Calculated properties

At the DFT (PBE) level, CaCdC2O6 (space group No. 148) shows a me* of 0.84 mₑ. At the PW91 level, Ga2AlAs3 (space group No. 156) shows a me* of 0.06 mₑ. At the DFT-LDA level, ZnSnSi2O7 (space group No. 5) shows a me* of 0.39 mₑ. According to DFT-LDA, Ga4Al3As7 (space group No. 8) has a me* of 0.07 mₑ. At the DFT-LDA level, GaAlN2 (space group No. 156) ((11-20) in-plane biaxial strain of +1.5%, no out-of-plane cell relaxation) shows a me* of 0.24 mₑ. According to GFN1-xTB (tight binding), WSe3 (space group P4/ncc) (-0.5% biaxial strain in the (001) plane) (remark: doubtful: it relaxed to a cell whose proportions differ from the given one's by over 8%) has a me* of 0.77 mₑ. At the r2SCAN meta-GGA level, a two-dimensional (2D) nanosheet of WMo3O12 (strained -1% along both in-plane axes) shows a me* of 0.51 mₑ. At the DFT (PBEsol) level, SbFeO3 (space group No. 161) (remark: doubtful) shows a me* of 6.67 mₑ. At the DFT (PBEsol) level, GeTeO4 (space group No. 65) (at 10 GPa) (remark: doubtful: the gap is so narrow that the bands may be inverted) shows a me* of 0.78 mₑ. According to DFT (PBEsol), KLaHfO4 (space group No. 129) has a me* of 1.09 mₑ. According to DFT (PBE), Cd2WMoO8 (space group No. 3) (-1.2% strain applied along the [001] axis) (remark: doubtful: the k-points may have missed a band edge, or a crossing of bands) has a me* of 1.60 mₑ. According to DFT (PBE), GeSiO4 (space group C2) (+1.5% biaxial strain in the (001) plane, other dimensions held) has a me* of 0.59 mₑ.